compound, symmetry, case, functional, volume [Å³ per atom]
InBiS2, C2/m, at 1.5 GPa, SevenNet-0 (machine-learned potential), 26.1